Q: What does transition-state theory on rev-vdW-DF2//r2SCAN+rVV10 give for the reaction [C5H7O2]* + MoCl5 → Cl* + [C5H7O2]MoCl4* at a full inhibitor layer of acetylacetone (enol) (bound by Hacac + OH* → C5H7O2* + H2O; 3.3 per nm²) on amorphous HfO2 with 6.7 OH per nm² (1.19 nm² cell, gas at 10 Pa) (remark: not checked against measurements; an electron may have moved between the precursor and the surface; one patch of a glass that a learned potential made; the adsorbed precursor is ionized, so this holds only at about one per cell; the product can fall back, so it assumes a further step that takes 1 s; with estimated vibrations)?
A: The base-10 logarithm of the per-site net rate in s⁻¹ at 250 °C, assuming no competing reactions is -16.7, the base-10 logarithm of the per-site net rate in s⁻¹ at 400 °C, assuming no competing reactions is -16.1 and the base-10 logarithm of the per-site net rate in s⁻¹ at 550 °C, assuming no competing reactions is -15.6.

Task: estimate the transition-state theory on r2SCAN+rVV10 result for the reaction O-[C6H11]* + Hf(NMe2)4 → O-Hf(NMe2)3* + [C6H11]NMe2 (Hf(NMe2)4 = tetrakis(dimethylamido)hafnium) at a full inhibitor layer of 3-hexyne (bound by hexyne + H* → C6H11*; 3.1 per nm²) on TiN(111), with a full layer of O in the places of the next N, and H on one O in three (1.62 nm² cell, gas at 10 Pa) (remark: not checked against measurements; from a constrained structure, not a true saddle; other bonds change too; the final products' energy is unknown; with estimated vibrations).
Answer: base-10 logarithm of the per-site net rate in s⁻¹ at 150 °C, assuming no competing reactions -70.7, base-10 logarithm of the per-site net rate in s⁻¹ at 250 °C, assuming no competing reactions -58.3 and base-10 logarithm of the per-site net rate in s⁻¹ at 350 °C, assuming no competing reactions -49.7